Calculated properties

β-Si$_3$N$_4$, Ag-for-Si substitution, charge -2, spin 1/2, about Cs symmetry, nucleus: Ag with 4 N at 2.04 to 2.09 Å, part of the defect and with the most spin / DD-PBE0 on HSE06 geometries (remark: transition-metal guests' couplings missed their lab check; the orbital term is left out, and may be large) / a$_{iso}$(¹⁰⁷Ag) 69.7 MHz / anisotropic ¹⁰⁷Ag hyperfine constant b (A$_∥$ = a + 2b) -32.3 MHz